Calculated properties

We ran PBEsol on Ba$_2$BiSb$_3$ (space group C2/m) and found that its DOS within ~0.4 eV of E$_F$ is 0.463 states/eV per atom, its G$_{Hill}$ is 8.56 GPa, its Hill-averaged Young's modulus is 24.09 GPa, its Hill-averaged Poisson ratio is 0.406, its longitudinal acoustic velocity (polycrystalline average) is 2.745 km s⁻¹ and its polycrystalline transverse sound velocity is 1.090 km s⁻¹.